Simulation summary

1. GeMoS₃ [P2₁/m]: PBEsol atomic volume 18.0 Å3/atom
2. Sn₅GeSi₄ [Imm2]: WC calculated electronic band gap 0.32 eV